Calculated properties

Hf on the Y site (HfY) in YZr4Ru5 [P4/mmm] (1 in 4) was studied in MS0, where its electronic density of states near the Fermi level (within about 0.4 eV) equals 0.259 states/eV per atom.

CdZn4Se4Te [I-4m2] was studied in mBEEF (remark: doubtful: it includes the strain energy of another functional's geometry), where its E_form equals -0.67 eV atom⁻¹.